Calculated properties

An In atom (with a share of the trapped electrons; neighbours O at 2.18, 2.22, 2.25, 2.25 and 2.34 Å; nearest metal In at 3.04 Å; 5.46 Å from the defect) at interstitial H (charge -1; as a hydroxyl; nearest metals Zn at 2.6 Å, Zn at 2.7 Å, In at 2.7 Å, In at 2.9 Å and Zn at 3.4 Å) in amorphous InGaZnO4 was studied in HSE06 on r2SCAN geometries (remark: such values missed their lab check, which had only other elements; a learned potential made the glass; it may ionize in a larger cell; metals trap two of the electrons, and in HSE06 such forms are almost never as stable as charge +1), where its ¹¹⁵In NQCC (C_Q) equals 170 MHz and its asymmetry parameter of the nuclear quadrupole interaction equals 0.30.